PET-OMat-S (machine-learned potential) predicts that trigonal Al2Cu (P-3m1, trigonal) (+2% (0001) biaxial strain, out-of-plane dimension fixed) has an E(ε) − E(0) of 7.286 meV/atom and an average in-plane normal stress (+ tensile, − compressive) of 3.780 GPa.
PET-OMat-S (machine-learned potential) gives trigonal Ti2Nb3VN6 (P3m1, trigonal) (ε_biax = +3% in the (0001) plane) an E(ε) − E(0) of 12.33 meV/atom and an average in-plane normal stress (+ tensile, − compressive) of 7.099 GPa.
DFT (LDA) gives orthorhombic PbGePBr (Pmn21, orthorhombic) (ε_biax = +1% in the (010) plane) an E(ε) − E(0) of 1.300 meV/atom and an average in-plane normal stress (+ tensile, − compressive) of 0.861 GPa.
rigid-ion Morse (force field) gives orthorhombic ordered Zr0.75Ti0.25O2 (C222, orthorhombic) (ε_biax = -2.25% in the (100) plane) an E(ε) − E(0) of 10.07 meV/atom and an average in-plane normal stress (+ tensile, − compressive) of -5.364 GPa.
DFT-PBE gives orthorhombic AuTe2I (Pmma, orthorhombic) (-3% (001) biaxial strain, out-of-plane dimension fixed) an E(ε) − E(0) of 15.06 meV/atom and an average in-plane normal stress (+ tensile, − compressive) of -2.698 GPa.
PET-OMAD-S (machine-learned potential) gives LiZnNbO4 (P4122) (-0.8% uniaxial strain along [001]) an E(ε) − E(0) of 0.199 meV/atom and an axial stress under uniaxial loading (tensile positive) of -0.702 GPa.
MACE-MPA-0 (machine-learned potential) gives orthorhombic NbW3 (Cmmm, orthorhombic) (ε_biax = -1.5% in the (001) plane) an E(ε) − E(0) of 12.26 meV/atom and an average in-plane normal stress (+ tensile, − compressive) of -8.146 GPa.
GFN1-xTB (tight binding) gives GeSi2N4 (Pm) (-1.5% uniaxial strain along [010]) an E(ε) − E(0) of 2.561 meV/atom and an axial stress under uniaxial loading (tensile positive) of -4.657 GPa.